Simulation summary

## ordered Mg0.5Cd0.5SnAs2 [I-4]
r²SCAN results
calculated least direct gap: 0.51 eV

## nickel germanide Ni8Ge [I4/mmm], (301) face
RPBE results
adsorption energy of O by RPBE: 0.187 eV

## TiNbSbO6 [P-1]
HSE results
calculated least direct gap: 3.44 eV
calculated band gap with spin-orbit coupling: 3.44 eV

## Zr2CdIn [P4/mmm]
r²SCAN results
magnetic moment: 0.0 μB per atom

## gadolinium cadmium aluminum sulfide Gd3CdAlS7 [P63]
r²SCAN results
remark: the magnetic order is undecided
magnetic moment: 0.0 μB per atom

## Rh3BSb [P63/mmc]
r²SCAN results
density: 10.43 g/cm³
energy above competing phases: 16 meV/atom
cohesive energy: 5.41 eV/atom
states at Fermi level: 0.53 per eV per atom

## tetragonal VIr, treated as non-magnetic
r²SCAN results
density: 14.80 g/cm³
cohesive energy: 6.45 eV/atom
states at Fermi level: 1.02 per eV per atom

## La2SiO5 (lanthanum oxyorthosilicate) [P21/c]
an estimate of Ce³⁺'s light (r2SCAN+U ΔSCF and a learned potential's force constants) results
estimated Stokes shift of Ce³⁺: 0.17 eV
estimated width of each of Ce³⁺'s two emission bands at 300 K: 172 meV

## GaAl3As4 [I-43m]
r²SCAN results
bulk modulus: 75 GPa

## BaBS3 [P21/c]
r²SCAN results
volume: 28 Å³ per atom

## lutetium indium gallium oxide LuIn7Ga24O48 [Cm]
B3LYP results
formation energy: -1.9 eV per atom

## zinc gold aluminum sulfide Zn2AuAlS4 [I-42m]
r²SCAN results
electronic permittivity: 6.08
lowest optical vibration at Γ: 22 cm⁻¹
highest vibration at Γ, with the longitudinal shift: 483 cm⁻¹

## HfZrN2 [R-3m]
r²SCAN results
remark: with spin-orbit coupling
energy above competing phases: 51 meV/atom

## ordered Mg0.75Zn0.25O [Cm]
evGW0 from r2SCAN results
least direct gap by evGW0: 5.76 eV

## Mn2SbTe [P-6m2]
r²SCAN results
density: 6.37 g/cm³
energy above competing phases: 108 meV/atom
cohesive energy: 3.13 eV/atom
states at Fermi level: 0.32 per eV per atom

## tantalum sulfide TaS5 [P21/m], (012) face
r2SCAN+D4 results
surface energy: 0.1 J/m²